Calculated properties

Compound  System  Method  Remark  Result
conversion of adsorbed CH₂NC and adsorbed oxygen into adsorbed CHNC and adsorbed OH on Mo(111)  -  RPBE//rev-vdW-DF2  -  Ea relative to separately adsorbed reactants 0.88 eV
clean TiN(100) surface  bis(tert-butylimido)bis(dimethylamido)molybdenum adsorbed on a full inhibitor layer of butylphosphonic acid (bound by BuPO3H2 → PC4H10O3* + ½ H2; 5.6 per nm²), simulation cell cross-section 1.78 nm²  optB88-vdW//r2SCAN+rVV10  not checked against measurements; its electronic state is in doubt  molecular E_ads, negative for exothermic adsorption -0.82 eV
isolated Ni adatom on the bare NiAl(110) surface  -  r2SCAN+rVV10  this method missed its lab check on metal adatoms  adatom adsorption energy, E_ads = E(slab+atom) − E(slab) − E(atom) -3.645 eV
CCHCHCCHCO* → CHCCHCHC* + CO* on Ir(111)  -  optB88-vdW//rev-vdW-DF2  the same calculation in rev-vdW-DF2 missed its lab check  Ea from the adsorbed reactant 0.32 eV